Simulation summary

Task: estimate the r²SCAN+rVV10 result for ZrO2 in the tetragonal P42/nmc structure with La replacing 3.12% of the cations and Cl replacing 1.56% of the anions (stress-free, one quasi-random Zr31LaO63Cl cell) (remark: the tetragonal cell is distorted, and is tetragonal only on average).
Answer: ECN of Cl 3.8 and d_mean(Cl), bond length 2.574 angstrom